{"compound": "Si DB backed by three N atoms near the interface of Si₃N₄ with the polar faces of Al₀.₂₅Ga₀.₇₅N", "system": "5.1 Å into the amorphous Si3N4 from interface 2, the N face, (000-1), of Al0.25Ga0.75N against Si3N4, total charge 0, reaction: Si-H + H′2 → Si-H′ + HH′", "method": "hybrid DFT (HSE06)", "remark": "one path at one site in one model; the products have a lower arrangement; not checked against measurements", "reverse barrier [eV]": 0.64, "reaction energy (final less initial state) [eV]": 1.66}
{"compound": "Al-for-Hf substitution in a monoclinic HfO₂(010) stack with TiN(001) electrodes on both sides", "system": "distance to the outermost electrode plane 5.7 Å, interface 1, in HfO₂ (monoclinic), coordination 6 O, sheet density 9.4×10¹³ cm⁻²", "method": "DFT (r2SCAN)", "remark": "one site in one model; includes another atom's leaving its site", "number of Bader electrons that the electrode gains from the defect": -0.52, "Bader charge of the Al atom [e]": 2.58, "length of the Al atom's shortest bond, to O [Å]": 1.82}
{"compound": "4H-silicon carbide", "space_group": "P6₃mc", "system": "Hᵢ center, spin-polarized, total moment 0 μB at charge state +1 and 1 μB at charge state 0", "method": "HISS", "remark": "one charge is never the lowest (negative U); one vibration describes it poorly; from an extrapolated curve; such values missed their lab check", "Huang Rhys factor (charge 0, from the geometry of charge +1)": 21}
{"compound": "the reaction CH2CH* + O* → C2H2* + OH* on Mo(321)", "method": "rev-vdW-DF2", "C-H distance in the transition state (breaking bond) [Å]": 1.35, "H-O distance in the transition state (forming bond) [Å]": 1.34, "magnitude of the transition state's imaginary frequency (rigid slab) [cm-1]": 1428, "net Bader charge on the adsorbate in the transition state [e]": -1.95, "zero-point correction to the forward barrier [eV]": -0.12}